Calculated properties

Formula & Space group & System & Theory & Remark & Surface energy γ [J/m²] \\
\hline
Sc5CN4 & I4/m & (001) facet, 4.5 Å film & DFT-HSE06 & doubtful: it includes the strain energy of another functional's geometry & 1.34 \\
Sc4RhPd2Au & R-3m & (10-10) facet, 6.7 Å film & BEEF-vdW & doubtful: it includes the strain energy of another functional's geometry & 1.35 \\
Pd2AuGa2 & P4/mbm & (100) facet, 7.1 Å film & DFT-r2SCAN & - & 1.34 \\
La2WN4 & Fddd & (010) facet, 5.3 Å film & r2SCAN+SOC & doubtful: it includes the strain energy of another functional's geometry & 1.19 \\
Y3N2 & R-3m & (11-20) facet, 3.5 Å film & HSE03 & doubtful: it includes the strain energy of another functional's geometry & 0.93 \\
Cs2HfCl4Br2 & C2/m & (100) facet, 6.4 Å film & r2SCAN+SOC & doubtful: it includes the strain energy of another functional's geometry & 0.12 \\
ordered In0.25Ga0.75 & I4/mmm & (100) facet, 4.1 Å film & DFT-HSE06 & doubtful: it includes the strain energy of another functional's geometry & 0.58 \\
SrHF & P4/nmm & (100) facet, 14.3 Å film & DFT-HSE06 & - & 0.52 \\
MoPt8 & I4/mmm & (100) facet, 8.3 Å film & PET-OMat-S (machine-learned potential) & - & 1.94 \\
NaCrF6 & Fm-3m & (001) surface, 8.1 Å film & r2SCAN-L & doubtful: it includes the strain energy of another functional's geometry & 0.06 \\
YZr5N6 & C2/m & (010) facet, 4.9 Å film & PET-OMat-S (machine-learned potential) & - & 2.74 \\
Ti2Mo2CN & Imm2 & (010) facet, 4.2 Å film & PET-MAD-S 1.6 (machine-learned potential) & - & 2.19 \\
Y2MnAsO8 & I-4m2 & (100) facet, 10.6 Å film & DFT-r2SCAN & - & 0.65 \\
MgTiO3 & P-1 & (100) facet, 10.0 Å film & WC & doubtful: it includes the strain energy of another functional's geometry & 0.80 \\
Zr3Rh2NiGa3 & P-62m & (10-10) surface, 6.2 Å film & DFT-PBEsol & - & 2.21 \\
MgHfPtZn & F-43m & (110) facet, 6.8 Å film & r2SCAN+D3(BJ)+SOC & doubtful: it includes the strain energy of another functional's geometry & 1.84 \\
half-Heusler TiNiGe & F-43m & (110) surface, 11.9 Å film & DFT-r2SCAN & - & 2.40 \\
Mg4Pd2GaAl & P-6m2 & (11-20) facet, 4.4 Å film & PET-OMAD-S (machine-learned potential) & - & 1.04 \\
Ba2SeH2 & P-3m1 & (10-11) facet, 6.9 Å film & SCAN+rVV10 & doubtful: it includes the strain energy of another functional's geometry & 0.79 \\
K3Na3Bi2 & P3m1 & (11-20) surface, 14.1 Å film & vdW-DF2 & doubtful: it includes the strain energy of another functional's geometry & 0.28 \\
InGa4Bi & P6/mmm & (11-20) facet, 9.5 Å film & DFT-HSE06 & doubtful: it includes the strain energy of another functional's geometry & 0.36 \\
Cu3Al5 & C2/m & (100) surface, 9.2 Å film & PET-OMat-S (machine-learned potential) & - & 1.04 \\
Cs2KNiF6 & Fm-3m & (110) facet, 12.5 Å film & DFT-r2SCAN & doubtful: the reference from which the result counts may be unsound & 0.14 \\
Ta2Ru5As & Pbam & (100) facet, 5.4 Å film & r2SCAN+D3(BJ)-ATM & - & 2.93 \\